First-principles data

- NaNbS₂ (P6₃/mmc), +1.5% isotropic strain within the (11-20) plane: PBEsol E_strained − E_unstrained 4.106 meV/atom, ⟨σ∥⟩ (tension positive) 2.483 GPa
- tetragonal pentamolybdenum trisilicide, +3% isotropic strain within the (110) plane: PET-OMat-S (machine-learned potential) E_strained − E_unstrained 32.97 meV/atom, ⟨σ∥⟩ (tension positive) 11.53 GPa
- InGa₂Al₃P₆ (Pm), +0.5% isotropic strain within the (010) plane: GFN1-xTB (tight binding) E_strained − E_unstrained 0.446 meV/atom, ⟨σ∥⟩ (tension positive) 0.632 GPa
- TaNb₃Si₃Ge (Pm), uniaxially strained by +2.4% along [001], zero transverse strain: PET-MAD-S 1.6 (machine-learned potential) (remark: doubtful: it relaxed to a cell whose proportions differ from the given one's by over 8%) E_strained − E_unstrained 7.617 meV/atom, uniaxial tensile stress (negative in compression) 6.283 GPa
- PZT 50/50 (Pb₂ZrTiO₆) (I4mm), uniaxially strained by +2% along [100], zero transverse strain: PBE E_strained − E_unstrained 3.659 meV/atom, uniaxial tensile stress (negative in compression) 4.333 GPa
- Pt₂NiCu₃ (Cm), -3% isotropic strain within the (001) plane: EAM (force field) E_strained − E_unstrained 23.12 meV/atom, ⟨σ∥⟩ (tension positive) -11.02 GPa
- antimony sulfide (Sb₂S₃), atomically thin sheet, in-plane strain: +0.75%, biaxial: MACE-MPA-0 (machine-learned potential) E_strained − E_unstrained 0.428 meV/atom, avg. in-plane σ2D (tension > 0) 0.211 N/m
- YSc₂InN₄ (P2/m), [001] axis strained uniaxially by -1%: PET-MAD-S 1.6 (machine-learned potential) E_strained − E_unstrained 1.155 meV/atom, uniaxial tensile stress (negative in compression) -3.052 GPa
- MgZnO₂ (P3m1), +1.5% biaxial strain in (0001), no Poisson relaxation: rigid-ion Morse (force field) E_strained − E_unstrained 5.042 meV/atom, ⟨σ∥⟩ (tension positive) 4.399 GPa
- Nb3WO8 (C2/m), -0.75% biaxial strain in the (001) plane: PET-OMat-S (machine-learned potential) E_strained − E_unstrained 0.917 meV/atom, ⟨σ∥⟩ (tension positive) -1.592 GPa
- HfZr3O8 (Amm2), -1.5% biaxial strain in the (010) plane: PBEsol E_strained − E_unstrained 5.244 meV/atom, ⟨σ∥⟩ (tension positive) -4.882 GPa
- SnHfS₃ (Pnma), [010] axis strained uniaxially by -1%: SevenNet-l3i5 (machine-learned potential) E_strained − E_unstrained 0.607 meV/atom, uniaxial tensile stress (negative in compression) -0.770 GPa
- MoSeTe, sheet, +1.5% uniaxial strain in its plane, at right angles to a shortest lattice vector, other dimensions held: revPBE E_strained − E_unstrained 1.925 meV/atom, 2D uniaxial stress σ (positive in tension) 1.305 N/m
- SnGe₆Pb (Pm), +1% isotropic strain within the (100) plane: PBE E_strained − E_unstrained 1.629 meV/atom, ⟨σ∥⟩ (tension positive) 1.021 GPa
- MgZn₃O₄ (P3m1), +1% biaxial strain in (0001), no Poisson relaxation: PBEsol E_strained − E_unstrained 1.693 meV/atom, ⟨σ∥⟩ (tension positive) 3.105 GPa
- ZrTi₃Te₄P₂, atomically thin sheet, in-plane strain: +3%, biaxial: PET-OMat-S (machine-learned potential) E_strained − E_unstrained 15.51 meV/atom, avg. in-plane σ2D (tension > 0) 3.290 N/m
- HfTi₃O₈ (Cm), -0.5% isotropic strain within the (100) plane: PW91 E_strained − E_unstrained 0.513 meV/atom, ⟨σ∥⟩ (tension positive) -1.294 GPa
- GaAl₃N₄ (R-3m), +0.75% isotropic strain within the (11-20) plane: MACE-MPA-0 (machine-learned potential) E_strained − E_unstrained 1.682 meV/atom, ⟨σ∥⟩ (tension positive) 4.080 GPa
- InAlSb₂ (P3m1), [11-20] axis strained uniaxially by -1%: PET-OMAD-S (machine-learned potential) E_strained − E_unstrained 0.629 meV/atom, uniaxial tensile stress (negative in compression) -0.617 GPa
- Ag₅FCl₄ (I4/mmm), +2% isotropic strain within the (100) plane: PET-OMAD-S (machine-learned potential) E_strained − E_unstrained 2.448 meV/atom, ⟨σ∥⟩ (tension positive) 0.980 GPa
- ilmenite-type LN, +1.2% isotropic strain within the (10-10) plane: PBEsol E_strained − E_unstrained 1.115 meV/atom, ⟨σ∥⟩ (tension positive) 1.707 GPa
- A-lanthana, [11-20] axis strained uniaxially by +3%: MACE-MPA-0 (machine-learned potential) E_strained − E_unstrained 2.413 meV/atom, uniaxial tensile stress (negative in compression) 1.609 GPa
- Ge₂CO₆ (C2), +1.6% isotropic strain within the (001) plane: SevenNet-l3i5+D3(BJ) (machine-learned potential) E_strained − E_unstrained 1.969 meV/atom, ⟨σ∥⟩ (tension positive) 1.716 GPa
- Ba₂ZnTeO₆ (Fm-3m), -1% isotropic strain within the (001) plane: PBEsol E_strained − E_unstrained 1.466 meV/atom, ⟨σ∥⟩ (tension positive) -1.677 GPa